{"compound": "SiO2 on Si0.75Ge0.25(110) coherently strained to Si", "system": "Si dangling bond (backed by three Si, a centre of the Pb family) with N in place of the Si near the interface, 0.8 Å deep in Si0.75Ge0.25, measured from interface 2", "method": "HISS", "remark": "one site in one model; not checked against measurements", "passivation reaction energy (negative if exothermic) exchanging atoms with N2 molecules and Si (Fermi level at mid-gap of Si0.75Ge0.25) [eV]": -1.54}
{"compound": "Si4O5N2 on Si(001)", "system": "Si dangling bond (backed by three Si, a model of the Pb1 centre) with N in place of the Si near the interface, 1.1 Å into the Si from interface 2", "method": "HISS", "remark": "one site in one model; not checked against measurements", "passivation reaction energy (negative if exothermic) exchanging atoms with N2 molecules and Si (Fermi level at mid-gap of Si) [eV]": -1.56}
{"compound": "Si dangling bond (backed by three C) with N in place of the Si near the interface of Al2O3 on 4H-SiC(0001)", "system": "in the 4H-SiC, 0.9 Å away from interface 1 with Al2O3, Si face (0001)", "method": "HISS", "remark": "one site in one model; not checked against measurements", "passivation reaction energy (negative if exothermic) exchanging atoms with N2 molecules and Si (Fermi level at mid-gap of 4H-SiC) [eV]": 3.43}